Calculated properties

| compound | space group | system | functional | remark | result |
|---|---|---|---|---|---|
| Be2KBO3F2 | R-3c | [11-20]–[0001] shear strain: +4.5% | PBEsol | - | energy relative to the unstrained cell 1.472 meV/atom; shear stress 0.884 GPa |
| HgLi2GeS2Se2 | Fmm2 | (001)-plane biaxial strain: +2%, cell clamped out of plane | PBEsol | - | energy relative to the unstrained cell 5.209 meV/atom; mean in-plane stress, positive in tension 1.778 GPa |
| Be3Ba3As2PH3 | R3 | biaxially strained by +1.6% in the (10-10) plane | PET-OMAD-S (machine-learned potential) | - | energy relative to the unstrained cell 3.265 meV/atom; mean in-plane stress, positive in tension 1.798 GPa |
| Al7Ti3 | C2/m | (001)-plane biaxial strain: -3.6%, cell clamped out of plane | EAM (force field) | - | energy relative to the unstrained cell 46.04 meV/atom; mean in-plane stress, positive in tension -13.68 GPa |
| TiZrHf2O8 | C2/m | (001)-plane biaxial strain: +1.5%, cell clamped out of plane | MACE-MPA-0 (machine-learned potential) | - | energy relative to the unstrained cell 8.056 meV/atom; mean in-plane stress, positive in tension 6.787 GPa |
| BeHg4Se5 | I-4 | +1.6% biaxial strain in the (100) plane, other dimensions held | PBEsol | - | energy relative to the unstrained cell 4.729 meV/atom; mean in-plane stress, positive in tension 1.808 GPa |
| Mo5Ti3 | P4/mmm | biaxially strained by -1.2% in the (110) plane | EAM (force field) | - | energy relative to the unstrained cell 5.232 meV/atom; mean in-plane stress, positive in tension -4.435 GPa |
| rock-salt tin selenide | - | biaxially strained by +0.75% in the (111) plane | WC | - | energy relative to the unstrained cell 0.588 meV/atom; mean in-plane stress, positive in tension 0.572 GPa |
| PdSn3 | Cmce | -1% biaxial strain in the (001) plane | SevenNet-0 (machine-learned potential) | - | energy relative to the unstrained cell 0.672 meV/atom; mean in-plane stress, positive in tension -0.454 GPa |
| InPt6Pd2 | Imm2 | biaxially strained by +0.75% in the (100) plane | SevenNet-l3i5 (machine-learned potential) | - | energy relative to the unstrained cell 0.870 meV/atom; mean in-plane stress, positive in tension 1.136 GPa |
| B2 AlIr | Pm-3m | ε = +1.5% along [001], all other strain components zero | PET-OMAD-S (machine-learned potential) | - | energy relative to the unstrained cell 3.087 meV/atom; uniaxial stress, positive in tension 4.809 GPa |
| Au2SnH8 | P-1 | uniaxial strain ε = +0.8% along [100] | rev-vdW-DF2 | - | energy relative to the unstrained cell -0.006 meV/atom; uniaxial stress, positive in tension 0.234 GPa |
| Sn2Pb3SSe4 | R3m | (0001)-plane biaxial strain: -4.5%, cell clamped out of plane | GAM | - | energy relative to the unstrained cell 55.35 meV/atom; mean in-plane stress, positive in tension -4.969 GPa |
| Te3As4 | R-3m | biaxially strained by +2.4% in the (0001) plane | r2SCAN+D3(BJ) | - | energy relative to the unstrained cell 9.047 meV/atom; mean in-plane stress, positive in tension 2.348 GPa |
| HfSrBaS4 | Cmmm | (001)-plane biaxial strain: +1%, cell clamped out of plane | r²SCAN | - | energy relative to the unstrained cell 2.368 meV/atom; mean in-plane stress, positive in tension 1.385 GPa |
| Zr3GeO8 | I-42m | [001]–[110] shear strain: +3.6% | rigid-ion Morse (force field) | - | energy relative to the unstrained cell -2.893 meV/atom; shear stress -1.136 GPa |
| ordered PbS0.5Te0.5 | R3m | biaxially strained by -1% in the (0001) plane | SevenNet-l3i5 (machine-learned potential) | - | energy relative to the unstrained cell 1.143 meV/atom; mean in-plane stress, positive in tension -0.592 GPa |
| CuCrO4 | Cmcm | +0.8% uniaxial strain along [100] | PET-OMat-S (machine-learned potential) | - | energy relative to the unstrained cell 0.278 meV/atom; uniaxial stress, positive in tension 0.932 GPa |
| HgCdSeTe | P3m1 | +2.4% uniaxial strain along [1-100], other dimensions held | PET-MAD-S 1.6 (machine-learned potential) | - | energy relative to the unstrained cell 3.106 meV/atom; uniaxial stress, positive in tension 1.315 GPa |
| In3Co4Mn | R-3m | biaxially strained by +1% in the (0001) plane | PET-OMat-S (machine-learned potential) | - | energy relative to the unstrained cell 2.419 meV/atom; mean in-plane stress, positive in tension 2.658 GPa |
| C | R-3m | +1% uniaxial strain along [0001], other dimensions held | vdW-DF3-opt1 | - | energy relative to the unstrained cell -0.046 meV/atom; uniaxial stress, positive in tension 0.411 GPa |
| CuAgF6 | P312 | [1-100]–[0001] shear strain: +2.4% | PET-MAD-S 1.6 (machine-learned potential) | - | energy relative to the unstrained cell 0.367 meV/atom; shear stress 0.485 GPa |
| Pt7Mn3 | C2/m | uniaxial strain ε = -2% along [010] | PET-OMat-S (machine-learned potential) | - | energy relative to the unstrained cell 2.463 meV/atom; uniaxial stress, positive in tension -2.563 GPa |
| B2AsBi | R3m | +2% uniaxial strain along [11-20], other dimensions held | PET-MAD-S 1.6+D3(BJ) (machine-learned potential) | - | energy relative to the unstrained cell 4.447 meV/atom; uniaxial stress, positive in tension 4.179 GPa |
| NiTa7 | Im-3m | (110)-plane biaxial strain: +2.25%, cell clamped out of plane | MACE-MPA-0 (machine-learned potential) | - | energy relative to the unstrained cell 22.16 meV/atom; mean in-plane stress, positive in tension 8.497 GPa |
| In4NP2As | Pm | biaxially strained by -1% in the (100) plane | PET-OMat-S (machine-learned potential) | - | energy relative to the unstrained cell 1.991 meV/atom; mean in-plane stress, positive in tension -1.363 GPa |
| indium monosulfide | Pnnm | [010]–[100] shear strain: +1.12% | LDA | doubtful: it relaxed to a cell whose proportions differ from the given one's by over 8% | energy relative to the unstrained cell 0.314 meV/atom; shear stress 0.409 GPa |
| Hg2Cd5STe6 | Cm | (001)-plane biaxial strain: +2.4%, cell clamped out of plane | Stillinger-Weber (force field) | - | energy relative to the unstrained cell 11.52 meV/atom; mean in-plane stress, positive in tension 2.272 GPa |
| β-nickel diarsenide | - | biaxially strained by +1.5% in the (001) plane | PET-OMat-S (machine-learned potential) | - | energy relative to the unstrained cell 3.455 meV/atom; mean in-plane stress, positive in tension 2.155 GPa |
| Sn3RuY3Ge2 | P-62m | uniaxial strain ε = -0.75% along [1-100] | PET-OMat-S (machine-learned potential) | - | energy relative to the unstrained cell 0.036 meV/atom; uniaxial stress, positive in tension -0.071 GPa |
| ZrTiTe4 | P2/m | -2% uniaxial strain along [001] | r2SCAN+D3(BJ) | - | energy relative to the unstrained cell 2.977 meV/atom; uniaxial stress, positive in tension -1.610 GPa |
| BaCF | C2/m | [100]–[010] shear strain: +3% | r²SCAN | - | energy relative to the unstrained cell 1.303 meV/atom; shear stress 0.636 GPa |